Calculated properties

Formula & Case & Method & Remark & Result \\
\hline
substrate-free HfO$_{2}$ film with a thickness of 8 cation layers, cut parallel to the (101) plane of the polar Pca21 crystal & polar axis c, at -1.5% biaxial strain, bare, faces named by its polarization as cut & HSE06 on r2SCAN+rVV10 geometries & not checked against measurements; the film left that phase as it relaxed, and what it became depends on the search & slab excess energy over the equally strained bulk, divided by the combined area of both faces 1.778 J m⁻²; E − E$_{bulk}$(monoclinic P21/c, unstrained) 584.8 meV per cation; E$_{vac}$ at the face with positive polarisation charge referenced to E$_{vac}$ at the face with negative polarisation charge 0.00 eV \\
free-standing ZrO$_{2}$ slab (parent phase: tetragonal P42/nmc, orientation: (001), cation layers: 4) & indexed on a 3.6 × 3.6 × 5.2 Å cell, in-plane lattice relaxed, with areas as cut, bare & r2SCAN on r2SCAN+rVV10 geometries & not checked against measurements; the film left that phase as it relaxed, and what it became depends on the search & surface excess energy per unit area relative to the parent crystal, averaged over both sides 0.939 J m⁻²; relative energy ΔE referenced to monoclinic P21/c bulk 458.3 meV per cation; vacuum-level difference ΔE$_{vac}$ between the two sides (absolute value) 0.00 eV \\
substrate-free Hf$_{0.5}$Zr$_{0.5}$O$_{2}$ film with a thickness of 8 cation layers, cut parallel to the (011) plane of the polar Pca21 crystal & polar axis c, Hf and Zr in alternate planes, 1×2 cell, with 1 × (F⁻ added on the positive face and O replaced by F on the negative face) per 75 Å² cell & one-shot HSE06 on r2SCAN+rVV10 orbitals and geometries & not checked against measurements; includes the effect of the field from its faces' net charge & surface excess energy per unit area, averaged over the top and bottom surfaces and referenced to the crystal and free HF and H$_{2}$O at 0 K 1.155 J m⁻²; E$_{form}$ referenced to monoclinic P21/c bulk and free molecular HF and H$_{2}$O at 0 K 404.0 meV per cation \\